Crystal, Symmetry, Case, Method, Remark, Result, measured
cubic perovskite F3KMg, -, "+1% (110) biaxial strain, out-of-plane dimension fixed", GGA-PBE, -, mean distance to the nearest neighbour 2.201 Å; shortest distance from Mg to its first shell of neighbours 2.033 Å; longest distance from Mg to its first shell of neighbours 2.043 Å, -
AlGa3In4N8, Pm, under +4.5% shear between [001] and [010], PET-OMat-S+D3(BJ) (machine-learned potential), -, energy relative to the unstrained cell 5.489 meV/atom; shear stress 2.866 GPa, -
CrCuTe2, P-4m2, -, r²SCAN+rVV10, -, density of states within about 0.2 eV of the Fermi level 0.450 states/eV per atom; spin polarisation near the Fermi level 99.20 %; largest spin moment on one atom 3.491 μB, -
BiMn, Cmcm, -, LAK, -, net magnetic moment 1.85 μB per atom, "BiMn (NiAs type, P63/mmc): saturation moment per atom 1.98 μB (annealed above 200 C)"
SnGe7Si4, Cm, -1.5% biaxial strain in the (010) plane, GGA-PBE, -, lattice constant a 14.84 Å; lattice constant b 4.072 Å; lattice constant c 9.512 Å; density 4.443 g/cm³; mean distance to the nearest neighbour 2.420 Å; shortest distance from Si to its first shell of neighbours 2.347 Å, -
Ba2O6SnTi, Amm2, -, SevenNet-l3i5 (machine-learned potential), -, formation energy -2.65 eV per atom, -
MoSeTe3W, P3m1, (0001)-plane biaxial strain: -0.5%, rSCAN, -, theoretical band gap 0.76 eV, -
Ni6PdPt, P4/mmm, under +2.25% shear between [001] and [110], GGA-PBEsol, -, mean distance to the nearest neighbour 2.521 Å; shortest distance from Ni to its first shell of neighbours 2.521 Å; longest distance from Ni to its first shell of neighbours 2.564 Å, -
HfZrO4, I41/a, +4.5% shear strain between [110] and [001], DFT-LDA, -, theoretical band gap 4.18 eV, -
Mo4S3, R-3m, -, PBE+D3(BJ), -, theoretical band gap 0.00 eV, -
MgO2Zn, P-6m2, uniaxial [0001] strain of +0.8%, rigid-ion Morse (force field), without LO-TO splitting, highest zone-center phonon frequency 620 cm⁻¹, -
HfN3NbZr, P3m1, -, PET-MAD-S 1.6 (machine-learned potential), -, volume 11.6 Å³ per atom, -